Computed values

crystal, case, theory, remark, "log10 Γ for the lowest-barrier hop of F to another site, Γ in s⁻¹, q = -1, 100 °C", "log10 Γ for the lowest-barrier hop of F to another site, Γ in s⁻¹, q = -1, 250 °C", "log10 Γ for the lowest-barrier hop of F to another site, Γ in s⁻¹, q = -1, 400 °C"
F interstitial in amorphous In-Ga-O (In:Ga = 1:2), mean over sites, r2SCAN + transition-state theory, a learned potential made the glass; not checked against measurements; a lower hop is often missed; one hop doesn't show how mobile it is, -1.1, 2.9, 5.2